Relaxed structures from a DFT study of these cases:
- La on Al's site with added H near the interface of amorphous Al2O3 on amorphous InGaZnO4
- La on Al's site near the interface of amorphous Al2O3 on amorphous InGaZnO4

They can include metastable forms and reference structures, such as a clean host or a free molecule. Learned potentials proposed many of the starting structures, and made any amorphous part.

A periodic cell (Al52Ga20In20O158Zn20), relaxed in r2SCAN:
270
Lattice="11 0 0 0 11 0 0 0 25.6374" pbc="T T T"
Ga 8.316 3.737 0.314
O 7.607 9.479 0.254
O 0.315 9.935 0.254
In 2.59 3.968 0.494
O 5.741 7.17 0.641
Zn 6.951 0.24 0.725
Zn 3.566 0.574 0.715
O 9.005 5.326 1.048
Ga 5.72 5.293 1.077
In 3.623 7.532 1.087
O 1.438 7.737 1.135
In 9.453 9.124 1.085
O 5.878 3.233 1.183
In 10.982 6.161 1.158
O 3.867 5.397 1.32
O 9.089 2.674 1.631
O 3.383 9.837 1.608
O 3.098 2.238 1.654
Zn 10.997 2.916 1.657
O 0.411 0.993 1.761
Zn 1.51 9.667 1.846
O 0.942 4.499 2.178
O 5.846 0.321 2.377
O 9.677 7.537 2.523
O 8.822 10.606 2.53
Ga 5.843 2.145 2.601
O 6.444 5.572 2.854
Zn 8.48 5.807 2.903
Ga 10.395 0.339 3.139
O 4.378 7.737 3.074
Ga 2.881 2.075 3.453
Zn 8.9 2.89 3.543
O 0.425 9.748 3.473
In 4.326 9.932 3.499
O 1.123 6.759 3.682
O 7.191 2.133 3.86
O 4.634 2.735 3.898
Ga 10.779 7.988 3.945
Zn 5.03 4.745 3.969
Ga 1.362 4.918 3.961
O 2.943 0.415 4.182
O 9.391 4.599 4.231
In 7.449 10.982 4.231
Zn 2.95 7.154 4.263
In 6.108 7.382 4.275
O 1.652 3.056 4.35
O 10.125 1.506 4.532
O 3.24 5.222 4.543
O 6.086 9.446 4.476
O 7.98 6.977 5.025
Zn 1.615 10.2 5.005
O 3.011 8.889 5.07
Ga 5.75 2.489 5.524
O 6.203 4.302 5.546
Zn 0.138 2.975 5.63
O 8.825 10.197 5.624
O 10.704 8.19 5.726
O 0.872 4.978 5.884
In 8.359 5.072 5.95
O 6.627 0.977 5.999
O 5.044 6.869 6.05
In 2.817 4.143 6.367
O 4.149 2.436 6.566
In 8.746 8.329 6.627
In 9.839 0.604 6.729
Zn 0.362 6.631 6.723
O 0.907 10.825 6.697
In 3.946 8.388 6.884
Zn 2.754 0.986 6.98
O 1.531 2.62 7.136
O 9.745 2.721 7.052
O 4.178 10.49 7.239
Zn 5.681 5.429 7.272
O 9.479 6.371 7.351
O 1.813 7.794 7.539
In 6.413 10.937 7.746
O 7.511 4.524 7.778
O 7.042 8.902 7.758
Ga 0.848 9.38 7.877
O 3.994 4.583 8.085
O 8.439 0.528 8.356
Ga 4.349 2.746 8.545
O 10.125 9.08 8.472
O 6.054 2.036 8.622
In 8.085 2.682 8.553
In 0.287 3.132 8.724
O 3.263 1.239 9.025
Zn 8.61 5.642 8.973
O 4.206 8.432 8.993
O 5.925 6.179 9.099
Ga 3.868 10.331 9.127
O 10.969 1.113 9.253
O 1.958 9.863 9.347
Zn 2.266 7.753 9.52
O 9.572 3.989 9.643
In 6.328 8.186 9.564
O 5.628 10.587 9.797
Ga 9.952 8.055 10.035
Zn 1.639 0.679 10.053
Ga 4.663 5.288 10.086
O 1.563 3.925 10.159
O 0.455 7.048 10.162
O 8.336 7.118 10.212
In 9.381 0.339 10.352
O 4.443 3.432 10.395
Zn 6.063 1.506 10.563
O 7.99 1.933 10.63
O 3.201 6.44 10.622
Ga 2.832 3.138 11.324
O 9.601 9.444 11.305
In 1.292 5.608 11.505
O 5.877 8.514 11.622
O 2.168 1.471 11.724
In 9.388 3.274 11.653
O 5.452 5.859 11.762
Ga 4.274 7.502 11.773
O 3.348 9.246 11.793
Zn 7.426 6.28 11.896
O 10.201 1.329 12.132
Zn 5.061 10.273 12.126
O 5.098 1.171 12.177
O 8.044 4.568 12.492
O 2.777 4.427 12.627
O 10.917 4.427 12.634
O 1.419 7.332 12.861
Ga 0.851 1.202 12.97
Ga 9.191 8.989 13.049
Ga 2.167 9.039 13.149
O 7.867 7.721 13.243
Zn 4.446 5.031 13.35
O 4.379 7.413 13.621
Ga 5.755 1.912 13.672
O 7.604 2.071 13.732
Ga 6.155 8.22 13.817
O 1.284 10.582 13.778
O 5.705 3.722 13.963
Al 7.535 3.916 14.047
O 6.015 10.047 14.061
O 10.502 8.324 14.248
O 0.595 2.367 14.328
Al 0.538 6.939 14.345
Al 10.804 4.091 14.379
O 9.14 10.29 14.385
O 10.231 5.849 14.78
In 9.113 1.273 14.934
O 9.217 3.472 14.998
O 2.829 9.004 14.951
O 7.355 5.371 15.111
Al 3.575 7.381 15.326
O 5.255 1.353 15.398
O 4.121 5.62 15.432
O 1.888 6.529 15.379
O 5.926 7.495 15.542
Al 9.796 9.17 15.634
Al 1.802 10.314 15.569
Al 6.118 10.818 15.66
O 3.023 3.259 15.781
Al 8.805 6.172 15.78
O 0.662 4.138 16.024
Al 2.45 4.922 16.024
Al 5.798 5.686 16.007
Al 1.325 2.405 16.056
O 2.148 0.869 16.215
O 8.577 7.961 16.248
O 7.738 0.24 16.308
Al 4.565 2.689 16.427
O 0.309 9.686 16.39
O 10.485 1.791 16.631
O 5.597 9.62 16.842
Al 9.673 3.419 16.854
O 5.694 4.033 16.869
Al 6.822 8.14 16.973
O 8.937 5.059 17.204
O 3.781 7.592 17.216
O 7.998 2.733 17.381
O 6.687 6.28 17.544
O 2.707 10.057 17.633
Al 7.247 4.319 17.701
O 2.451 5.154 17.791
Al 4.189 9.198 17.81
Al 7.837 1.058 17.878
O 4.244 1.82 17.924
O 1.533 2.502 18.035
Al 2.595 0.931 18.116
Al 0.895 9.51 18.096
Al 2.681 6.789 18.357
O 1.32 7.856 18.501
O 10.313 3.441 18.586
O 6.429 0.444 18.714
Al 10.879 1.701 18.656
Al 1.163 4.217 18.673
O 6.963 8.482 18.73
O 0.887 0.145 18.829
O 9.297 0.746 18.819
O 10.221 9.044 18.772
O 0.137 5.663 18.971
Al 7.263 6.74 19.236
Al 9.477 4.967 19.325
Al 10.696 7.374 19.348
O 7.521 4.634 19.43
Al 5.053 1.416 19.501
O 8.979 6.734 19.459
O 4.594 9.217 19.596
Al 6.396 9.896 19.825
Al 9.463 10.261 19.759
O 3.308 0.758 19.893
O 3.459 6.669 19.94
O 1.937 4.166 20.346
O 5.959 6.322 20.365
O 0.486 1.865 20.456
O 5.953 2.712 20.471
O 7.971 10.209 20.603
Al 1.006 0.149 20.737
Al 4.86 7.689 20.75
Al 6.167 4.545 20.808
O 5.518 0.254 20.927
O 2.053 9.672 20.853
O 9.812 4.623 21.041
Al 3.759 10.35 20.988
Al 2.976 5.412 21.078
O 0.137 7.402 21.067
O 10.451 10.384 21.156
O 6.243 8.694 21.45
Al 1.343 2.937 21.496
O 4.41 4.527 21.651
Al 6.583 1.571 21.83
Al 1.671 8.122 21.811
Al 0.105 5.717 21.891
O 3.656 8.249 21.999
O 1.892 6.244 22.189
Al 7.59 9.566 22.195
O 8.249 2.274 22.259
O 7.197 4.809 22.321
Al 8.841 4.091 22.413
O 2.75 2.398 22.496
O 1.044 0.437 22.557
O 0.557 3.956 22.672
O 3.867 10.858 22.813
Al 4.173 3.33 22.934
Al 10.633 10.231 22.919
O 6.987 0.061 23.049
O 9.081 9.051 23.03
O 5.625 2.342 23.149
O 9.871 5.903 23.186
Al 2.502 0.826 23.339
O 0.791 8.836 23.303
O 5.051 6.425 23.574
Al 4.187 7.902 23.636
Al 6.603 5.746 23.714
Al 9.328 7.438 23.801
Al 5.354 10.812 23.787
Al 8.704 1.675 23.886
O 10.02 0.518 24.212
O 9.328 3.497 24.181
O 7.615 7.146 24.198
Al 0.106 3.963 24.339
O 5.414 9.098 24.258
O 4.087 3.469 24.697
O 2.875 8.062 24.769
O 2.166 0.569 25.004
Al 5.735 2.63 25.04
Al 1.087 8.406 25.038
O 6.717 4.59 25.093
O 7.521 1.934 25.203
O 1.028 5.17 25.215
Al 6.614 8.212 25.217
O 5.212 0.8 25.266
O 10.298 7.687 25.268
O 0.581 2.604 25.365
Al 0.46 0.773 25.533

A periodic cell (Al51Ga20HIn20LaO158Zn20, charge +1), relaxed in r2SCAN:
271
Lattice="11 0 0 0 11 0 0 0 25.6374" pbc="T T T"
O 7.592 9.495 0.24
O 0.293 9.929 0.245
Ga 8.305 3.753 0.342
In 2.58 3.957 0.515
Zn 6.977 0.266 0.724
Zn 3.578 0.548 0.709
O 5.72 7.184 0.666
Ga 5.702 5.3 1.097
O 8.989 5.322 1.114
In 3.596 7.52 1.086
O 1.412 7.733 1.145
In 9.431 9.112 1.068
O 5.869 3.23 1.199
In 10.965 6.154 1.189
O 3.848 5.391 1.341
O 9.084 2.648 1.629
O 3.366 9.815 1.605
O 3.1 2.211 1.652
Zn 10.982 2.894 1.661
O 0.415 0.974 1.768
Zn 1.488 9.665 1.838
O 0.943 4.462 2.178
O 5.83 0.292 2.374
O 9.641 7.549 2.521
O 8.789 10.613 2.492
Ga 5.799 2.122 2.598
O 6.398 5.549 2.88
Zn 8.448 5.82 2.963
Ga 10.363 0.321 3.118
O 4.33 7.701 3.09
Ga 2.84 2.029 3.441
Zn 8.85 2.865 3.527
O 0.392 9.732 3.468
In 4.301 9.89 3.492
O 1.043 6.702 3.667
O 7.152 2.1 3.857
O 4.586 2.696 3.903
Ga 10.743 7.981 3.94
Zn 4.971 4.709 3.969
Ga 1.328 4.864 3.967
O 2.934 0.373 4.175
Zn 2.864 7.114 4.208
In 7.393 10.944 4.183
O 9.356 4.541 4.262
In 6.038 7.328 4.311
O 1.625 3.001 4.365
O 10.093 1.461 4.534
O 6.041 9.399 4.495
O 3.189 5.194 4.572
O 7.942 6.896 4.968
Zn 1.596 10.191 4.977
O 2.939 8.827 5.065
Ga 5.679 2.44 5.518
O 6.129 4.247 5.55
Zn 0.071 2.954 5.617
O 8.764 10.125 5.562
O 10.659 8.14 5.728
O 0.82 4.91 5.877
In 8.247 4.987 5.942
O 6.562 0.931 5.982
O 5.039 6.79 6.128
In 2.754 4.067 6.381
In 9.791 0.546 6.639
O 4.097 2.368 6.602
In 8.678 8.25 6.565
Zn 0.269 6.545 6.691
O 0.884 10.774 6.68
In 3.84 8.282 6.864
Zn 2.692 0.925 7.014
O 9.646 2.672 7.02
O 1.452 2.567 7.162
O 9.398 6.282 7.331
O 4.111 10.376 7.263
Zn 5.592 5.349 7.378
O 1.73 7.673 7.551
In 6.335 10.78 7.642
O 6.952 8.756 7.67
O 7.376 4.446 7.782
Ga 0.826 9.296 7.809
O 3.899 4.5 8.136
O 8.356 0.438 8.242
O 10.086 9.087 8.39
In 7.985 2.57 8.501
Ga 4.286 2.662 8.585
O 5.973 1.915 8.7
In 0.128 3.076 8.699
O 3.235 1.119 9.039
Zn 8.53 5.502 8.962
O 4.082 8.27 8.976
O 10.916 1.058 9.187
Ga 3.814 10.19 9.16
O 5.786 6.012 9.326
O 1.893 9.738 9.352
Zn 2.2 7.626 9.543
In 6.174 8.067 9.483
O 9.39 3.855 9.653
O 5.644 10.32 9.722
O 8.252 7.132 9.945
Ga 9.866 8.014 9.884
Zn 1.547 0.555 10.001
O 1.481 3.943 10.047
In 9.368 0.117 10.149
Ga 4.406 5.22 10.179
O 0.33 6.99 10.173
Zn 6.046 1.181 10.505
O 4.285 3.381 10.468
O 7.997 1.659 10.598
O 2.984 6.337 10.784
Ga 2.639 3.073 11.221
O 9.392 9.285 11.163
In 0.837 5.429 11.405
O 2.221 1.368 11.608
In 8.837 3.154 11.748
O 5.971 8.055 11.673
Zn 7.659 6.889 11.773
O 3.641 9.225 11.813
O 7.739 4.899 12.041
Ga 4.147 7.311 12.031
O 10.598 0.354 12.094
O 5.425 0.805 12.219
O 4.97 5.609 12.209
Zn 5.463 9.918 12.229
O 10.692 3.703 12.29
O 2.231 4.021 12.812
Ga 10.319 9.607 12.762
Ga 1.054 1.073 12.952
Al 6.317 4.82 13.032
O 0.799 8.516 13.027
Ga 2.574 9.272 13.291
O 5.441 3.378 13.426
O 8.383 7.651 13.357
O 7.997 1.985 13.497
O 0.361 5.781 13.498
Ga 6.153 1.718 13.596
O 3.065 7.343 13.561
Al 0.622 3.955 13.8
Zn 3.812 4.299 13.843
O 1.812 10.806 13.983
O 6.421 10.112 14.142
O 0.576 2.189 14.307
Al 1.039 7.214 14.297
Ga 7.158 8.476 14.37
O 9.642 10.172 14.392
O 6.9 5.374 14.592
H 8.383 3.382 14.723
In 9.427 1.199 14.885
La 9.166 5.984 14.97
O 9.279 3.491 15.096
O 3.246 9.235 15.151
O 4.112 5.677 15.34
O 10.606 7.652 15.277
O 5.495 1.42 15.371
Al 3.679 7.503 15.39
O 5.754 7.601 15.374
O 0.866 4.252 15.636
O 3.175 3.381 15.678
O 1.996 6.771 15.719
Al 6.297 10.889 15.747
Al 9.932 9.14 15.823
Al 2.1 10.45 15.76
Al 5.782 5.745 15.903
Al 1.323 2.491 16.084
Al 2.473 5.071 16.087
O 8.191 8.482 16.062
O 7.945 0.338 16.275
O 2.305 1.071 16.325
Al 4.673 2.694 16.388
O 0.474 9.889 16.398
O 10.57 1.899 16.665
O 5.749 4.093 16.736
O 5.619 9.718 16.86
Al 9.549 3.369 16.959
Al 6.666 8.187 17.003
O 8.889 5.016 17.215
O 3.95 7.632 17.328
O 6.676 6.354 17.407
O 7.933 2.738 17.487
O 2.773 10.171 17.645
Al 7.224 4.374 17.687
O 2.494 5.191 17.845
Al 7.904 1.058 17.9
O 4.346 1.932 17.926
Al 4.23 9.284 17.854
O 1.572 2.65 18.047
Al 0.966 9.611 18.097
Al 2.672 1.086 18.168
Al 2.719 6.863 18.362
O 1.384 7.965 18.533
O 10.326 3.487 18.612
O 6.476 0.451 18.691
Al 10.934 1.771 18.712
Al 1.182 4.306 18.746
O 10.235 9.114 18.654
O 9.364 0.79 18.839
O 6.872 8.484 18.752
O 0.958 0.237 18.858
O 0.134 5.742 18.868
Al 9.468 5.058 19.247
Al 7.245 6.755 19.206
Al 10.72 7.443 19.287
O 7.463 4.766 19.4
O 8.98 6.826 19.374
Al 5.147 1.496 19.5
O 4.585 9.315 19.64
Al 9.497 10.278 19.742
O 3.385 0.888 19.889
Al 6.406 9.927 19.851
O 3.441 6.727 19.973
O 1.9 4.254 20.409
O 5.943 6.392 20.373
O 0.511 1.922 20.482
O 6.01 2.789 20.477
O 8.007 10.19 20.582
Al 1.015 0.2 20.768
Al 6.16 4.622 20.832
Al 4.847 7.755 20.769
O 5.579 0.338 20.919
O 2.105 9.765 20.873
O 9.802 4.72 20.976
O 0.164 7.459 21.01
Al 3.797 10.475 20.979
Al 2.971 5.487 21.128
O 10.483 10.383 21.141
Al 1.327 2.998 21.546
O 6.22 8.77 21.477
O 4.4 4.569 21.665
Al 1.689 8.179 21.808
Al 6.617 1.651 21.856
Al 0.083 5.789 21.864
O 3.634 8.245 22.031
O 1.852 6.286 22.227
Al 7.598 9.612 22.199
O 8.284 2.342 22.274
O 7.207 4.862 22.329
Al 8.889 4.2 22.417
O 2.727 2.458 22.538
O 1.033 0.486 22.576
O 0.457 3.985 22.68
O 3.889 10.93 22.795
Al 10.631 10.256 22.925
O 6.997 0.104 23.048
Al 4.171 3.376 22.957
O 9.081 9.084 23.031
O 9.804 5.949 23.124
O 5.634 2.404 23.157
O 0.788 8.866 23.297
Al 2.502 0.859 23.353
O 5.04 6.432 23.609
Al 6.597 5.764 23.74
Al 4.17 7.907 23.659
Al 9.296 7.467 23.801
Al 5.366 10.832 23.787
Al 8.724 1.736 23.901
O 10.018 0.547 24.216
O 9.325 3.551 24.229
O 7.595 7.173 24.218
O 5.386 9.12 24.27
Al 0.105 3.955 24.371
O 4.081 3.486 24.718
O 2.85 8.057 24.781
O 2.169 0.548 25.009
Al 1.065 8.398 25.034
Al 5.733 2.65 25.052
O 6.708 4.61 25.121
O 7.52 1.958 25.207
O 1.011 5.173 25.234
Al 6.582 8.23 25.234
O 5.217 0.819 25.263
O 10.288 7.674 25.256
O 0.599 2.593 25.372
Al 0.461 0.762 25.534

A periodic cell (Al51Ga20HIn20LaO158Zn20, charge +1), relaxed in r2SCAN:
271
Lattice="11 0 0 0 11 0 0 0 25.6374" pbc="T T T"
O 7.599 9.491 0.249
O 0.298 9.923 0.241
Ga 8.306 3.745 0.337
In 2.587 3.954 0.511
Zn 6.951 0.258 0.701
Zn 3.589 0.548 0.703
O 5.727 7.182 0.668
Ga 5.708 5.297 1.1
O 8.989 5.318 1.105
In 3.603 7.519 1.086
O 1.417 7.725 1.14
In 9.437 9.108 1.082
O 5.882 3.231 1.199
In 10.968 6.146 1.18
O 3.852 5.391 1.343
O 3.103 2.209 1.65
O 9.081 2.647 1.634
O 3.377 9.809 1.601
Zn 10.982 2.884 1.657
O 0.42 0.964 1.766
Zn 1.499 9.661 1.828
O 0.939 4.454 2.186
O 5.821 0.298 2.348
O 9.661 7.533 2.529
Ga 5.827 2.119 2.601
O 8.821 10.575 2.552
O 6.404 5.55 2.891
Zn 8.458 5.798 2.957
Ga 10.393 0.317 3.14
O 4.349 7.709 3.097
Ga 2.865 2.028 3.441
Zn 8.871 2.846 3.542
O 0.426 9.721 3.475
In 4.349 9.9 3.474
O 1.075 6.696 3.68
O 7.167 2.077 3.871
O 4.608 2.696 3.905
Ga 10.771 7.97 3.941
Zn 4.986 4.709 3.994
Ga 1.34 4.852 3.972
O 2.976 0.371 4.178
Zn 2.888 7.12 4.224
O 9.329 4.542 4.271
In 6.064 7.335 4.311
In 7.459 10.954 4.252
O 1.655 2.99 4.383
O 10.101 1.461 4.542
O 6.091 9.408 4.48
O 3.2 5.195 4.595
O 7.953 6.907 5.006
Zn 1.634 10.19 4.964
O 2.981 8.829 5.095
Ga 5.677 2.424 5.53
Zn 0.071 2.894 5.629
O 6.137 4.226 5.575
O 10.683 8.126 5.733
O 8.796 10.165 5.685
O 0.8 4.874 5.87
O 6.569 0.932 6.022
In 8.238 4.984 5.962
O 5.083 6.784 6.145
In 2.737 4.049 6.384
O 4.077 2.353 6.604
In 8.696 8.251 6.59
Zn 0.266 6.51 6.683
O 0.942 10.756 6.688
In 9.83 0.517 6.847
In 3.882 8.264 6.884
Zn 2.712 0.896 7.007
O 9.622 2.654 7.053
O 1.442 2.548 7.194
O 4.178 10.349 7.316
Zn 5.59 5.346 7.409
O 9.404 6.272 7.352
O 1.764 7.61 7.544
O 6.953 8.77 7.707
Ga 0.853 9.228 7.746
In 6.349 10.795 7.701
O 7.363 4.485 7.826
O 3.901 4.501 8.141
O 10.108 9.053 8.32
O 8.315 0.445 8.384
In 7.933 2.594 8.541
Ga 4.234 2.659 8.591
O 5.913 1.886 8.7
In 0.102 3.096 8.717
O 3.232 1.077 9.043
Zn 8.569 5.523 8.996
O 4.096 8.236 9.008
O 10.837 1.033 9.156
Ga 3.808 10.144 9.193
O 1.888 9.7 9.32
O 5.774 6.024 9.406
Zn 2.165 7.585 9.543
In 6.185 8.058 9.499
O 9.363 3.843 9.667
Zn 1.515 0.543 9.883
Ga 9.905 8.096 9.88
O 5.613 10.254 9.898
O 1.434 3.98 10.048
O 8.257 7.216 9.972
Ga 4.37 5.206 10.226
O 0.289 6.969 10.191
In 9.309 0.284 10.359
Zn 5.915 1.286 10.544
O 4.204 3.353 10.478
O 7.826 1.759 10.648
O 2.948 6.345 10.804
Ga 2.533 3.074 11.248
O 9.594 9.397 11.176
O 2.029 1.357 11.548
In 0.829 5.455 11.506
In 8.872 3.098 11.8
Zn 7.78 6.747 11.77
O 3.574 9.169 11.815
O 7.654 4.838 11.949
Ga 4.072 7.277 12.11
O 5.987 8.054 12.136
O 4.924 5.598 12.165
Zn 5.302 10.042 12.17
O 5.315 0.925 12.268
O 10.106 0.997 12.252
O 10.644 3.839 12.304
O 2.153 4.09 12.79
Ga 0.827 1.103 12.884
Al 6.273 4.822 13
O 0.706 8.391 12.974
Ga 9.964 9.046 12.971
Ga 2.407 9.26 13.23
O 8.482 7.807 13.262
O 5.383 3.442 13.528
Ga 6.112 1.786 13.647
O 0.231 5.803 13.644
O 2.946 7.303 13.587
O 7.932 2.202 13.666
Zn 3.701 4.281 13.848
Ga 6.778 8.369 13.915
O 1.623 10.798 13.885
Al 0.313 4.006 13.959
O 6.44 10.151 14.066
O 0.602 2.238 14.302
Al 1.028 7.194 14.35
O 9.668 10.171 14.374
H 8.658 3.455 14.511
O 6.888 5.543 14.476
In 9.44 1.177 14.758
O 9.49 3.762 14.964
O 3.122 9.242 15.078
La 9.071 6.216 15.222
O 4.079 5.697 15.332
O 5.689 7.65 15.291
O 10.621 7.802 15.268
O 5.51 1.399 15.394
Al 3.614 7.522 15.401
O 3.171 3.386 15.678
Al 2.011 10.485 15.68
Al 6.352 10.861 15.689
O 0.849 4.249 15.766
Al 5.763 5.766 15.837
O 1.959 6.764 15.792
Al 9.872 9.246 15.899
Al 1.341 2.484 16.055
Al 2.466 5.062 16.117
O 8.246 8.47 16.112
O 8.002 0.293 16.23
O 2.334 1.07 16.273
Al 4.683 2.697 16.363
O 0.439 9.978 16.424
O 10.553 1.889 16.576
O 5.78 4.103 16.653
O 5.614 9.734 16.805
Al 9.636 3.403 16.873
Al 6.692 8.234 16.917
O 8.913 5.007 17.243
O 7.989 2.737 17.345
O 6.709 6.381 17.293
O 3.942 7.658 17.299
Al 7.243 4.335 17.634
O 2.779 10.184 17.634
Al 7.942 1.066 17.831
Al 4.243 9.306 17.83
O 4.356 1.962 17.911
O 2.533 5.181 17.872
O 1.575 2.622 18.028
Al 2.69 1.08 18.139
Al 0.985 9.627 18.089
Al 2.717 6.875 18.342
O 1.382 7.975 18.516
O 6.508 0.476 18.648
O 10.35 3.482 18.571
O 10.238 9.123 18.636
Al 10.945 1.772 18.709
Al 1.189 4.299 18.723
O 6.845 8.489 18.696
O 9.374 0.805 18.816
O 0.14 5.745 18.841
O 0.964 0.239 18.865
Al 7.237 6.766 19.137
Al 9.472 5.054 19.212
O 7.441 4.759 19.34
O 8.974 6.824 19.329
Al 10.72 7.448 19.265
Al 5.168 1.507 19.471
O 4.593 9.329 19.618
Al 9.508 10.292 19.722
Al 6.419 9.934 19.81
O 3.404 0.896 19.863
O 3.439 6.745 19.956
O 5.946 6.398 20.321
O 1.894 4.256 20.396
O 0.51 1.926 20.481
O 6.019 2.798 20.459
O 8.015 10.178 20.55
Al 4.852 7.762 20.745
Al 1.019 0.203 20.764
Al 6.162 4.633 20.8
O 5.6 0.345 20.885
O 9.796 4.724 20.946
O 2.116 9.772 20.866
O 0.164 7.463 20.988
Al 3.809 10.49 20.951
Al 2.971 5.494 21.103
O 10.484 10.39 21.132
Al 1.328 3.005 21.537
O 6.224 8.771 21.454
O 4.401 4.579 21.644
Al 6.622 1.66 21.838
Al 0.08 5.793 21.839
Al 1.696 8.18 21.792
O 3.641 8.236 22.021
O 1.849 6.285 22.207
Al 7.603 9.612 22.171
O 8.29 2.347 22.264
O 7.209 4.871 22.304
Al 8.894 4.206 22.399
O 2.728 2.466 22.532
O 1.04 0.482 22.572
O 0.443 3.985 22.666
O 3.901 10.939 22.77
Al 4.176 3.388 22.943
Al 10.633 10.254 22.915
O 7.001 0.104 23.025
O 9.08 9.084 23.018
O 5.64 2.416 23.141
O 9.801 5.953 23.1
Al 2.512 0.861 23.343
O 0.789 8.86 23.287
O 5.045 6.428 23.609
Al 4.175 7.903 23.65
Al 6.604 5.76 23.728
Al 9.298 7.469 23.791
Al 5.373 10.828 23.767
Al 8.73 1.738 23.89
O 10.022 0.545 24.207
O 9.326 3.553 24.224
O 7.6 7.168 24.215
O 5.394 9.119 24.262
Al 0.108 3.947 24.363
O 4.086 3.49 24.709
O 2.856 8.055 24.775
O 2.178 0.545 25
Al 5.741 2.658 25.039
Al 1.069 8.393 25.025
O 6.709 4.603 25.109
O 5.218 0.822 25.239
O 7.524 1.955 25.196
O 1.015 5.162 25.23
Al 6.589 8.227 25.23
O 10.289 7.671 25.25
O 0.6 2.586 25.367
Al 0.468 0.755 25.527
